[r2SCAN meta-GGA] P-for-Si substitution at the (011) twin interface in TiSi2 with the C54 structure, substituted atom: Si, distance to boundary plane: 2.0 Å, area per solute: 1.13 nm², axis convention: a < b < c (remark: not checked against measurements): segregation energy from substitutional solution in the TiSi2 bulk (negative when the solute is bound) = 0.03 eV
[RPBE] S substituting for Si at the coincidence interface of C54 TiSi2(001) with Ta-terminated WC-type TaN(0001), 1 solute per 1.38 nm², 7:19 surface-cell coincidence, twist 4.2°, TaN strain -1.2% and -1.8%, axes set so that a < b < c (remark: not checked against measurements; an idealized interface, with no sites tried inside the TaN): segregation energy at the most stable site, relative to a substitutional site in bulk TiSi2 (negative = favorable segregation) = -1.23 eV
[RPBE] Cl substituting for Si at the coincidence interface of C54 TiSi2(001) with Ti-terminated TiN(111), 1 solute per 1.38 nm², 7:19 surface-cell coincidence, twist 4.2°, TiN strain -3.1% and -3.6%, axes set so that a < b < c (remark: not checked against measurements; an idealized interface, with no sites tried inside the TiN; the host has moments that may be an artifact; the interface was relaxed in a higher electronic state): segregation energy at the most stable site, relative to a substitutional site in bulk TiSi2 (negative = favorable segregation) = -1.49 eV
[r2SCAN+rVV10] Si substituting for Ti at the coincidence interface of C54 TiSi2(001) with two sheets of graphene, substituting on the most open Ti site, one antisite atom per 0.59 nm², matched at 1:4 surface cells, rotated by 0.1°, graphene strained by -2.8% and -3.4%, with a the shortest axis and c the longest (remark: not checked against measurements; an idealized interface, with no sites tried inside the graphene; the antisite atom relaxes over 1 Å off that site): segregation energy from substitutional solution in the TiSi2 bulk (negative when the solute is bound) = -2.02 eV
[r2SCAN meta-GGA] substitutional Mn on the Ti site at the coherent C54 TiSi2(001)/O-terminated α-quartz SiO2(0001) interface, substituting for Ti 1.3 Å from the interface plane, one solute atom per 0.59 nm², matched at 1:1 surface cells, rotated by 0.1°, SiO2 strained by -2.9% and -3.4%, with a the shortest axis and c the longest (remark: not checked against measurements; an idealized interface, with no sites tried inside the SiO2): segregation energy from substitutional solution in the TiSi2 bulk (negative when the solute is bound) = -0.46 eV
[r2SCAN meta-GGA] S substituting for Ti at the metastable form of the coincidence interface of C54 TiSi2(001) with N-terminated wurtzite AlN(000-1), one solute atom per 0.79 nm², matched at 4:9 surface cells, rotated by 0.1°, AlN strained by 2.5% and 1.9%, with a the shortest axis and c the longest (remark: not checked against measurements; an idealized interface, with no sites tried inside the AlN; the clean interface may be only metastable; the solute relaxes over 1 Å off that site): segregation energy at the most stable site, relative to a substitutional site in bulk TiSi2 (negative = favorable segregation) = -3.45 eV
[r2SCAN meta-GGA] Ti substituting for Si at the coincidence interface of C54 TiSi2(001) with bcc Ta(110), substituting for Si 1.2 Å from the interface plane, one antisite atom per 1.18 nm², matched at 6:15 surface cells, rotated by 10.7°, Ta strained by 1.6% and 0.2%, with a the shortest axis and c the longest (remark: not checked against measurements; an idealized interface, with no sites tried inside the Ta): segregation energy from substitutional solution in the TiSi2 bulk (negative when the solute is bound) = -1.76 eV
[r2SCAN meta-GGA] Sb substituting for Si at the coincidence interface of C54 TiSi2(001) with Si-terminated 3C-SiC(111), substituting on the most open Si site, one solute atom per 0.59 nm², matched at 3:7 surface cells, rotated by 10.7°, SiC strained by 1.6% and 1%, with a the shortest axis and c the longest (remark: not checked against measurements; an idealized interface, with no sites tried inside the SiC): segregation energy from substitutional solution in the TiSi2 bulk (negative when the solute is bound) = -0.07 eV